Calculated properties

r²SCAN+rVV10 run on AuO2 (gold dioxide) in Fmmm, -1.5% biaxial strain in the (001) plane finished: d_max from O to its first coordination shell = 1.952 Å, ε_⊥ (normal to the (001) plane) = 1.510 %
PW91 run on Pt2CoFe in Fm-3m (remark: not the ground state) finished: N(E) within ~0.2 eV of E_F = 1.363 states/eV per atom, average Fermi velocity = 2.595 10⁵ m/s, spin polarization ratio near the Fermi energy = -79.97 %, maximum site-projected spin moment = 2.933 μ_B
HSE06@PBE run on ordered Ba0.5Ca0.5WO4 in I-4 finished: calculated band gap = 6.00 eV
PBE run on fluorite-type tin(IV) oxide finished: calculated smallest valence-to-conduction band gap at the same k-point = 1.617 eV; vs experiment: SnO2 (P42/mnm): band gap 3.6 eV (n-type)